Simulation summary

Crystal  Symmetry  Theory  Average distance d_avg from Tl to the 9 nearest atoms [angstrom]
La-Tl-In compound La6TlIn3  Pmm2, orthorhombic  r2SCAN  3.379
La-Tl-In compound La6Tl3In  Pmm2, orthorhombic  r2SCAN  3.383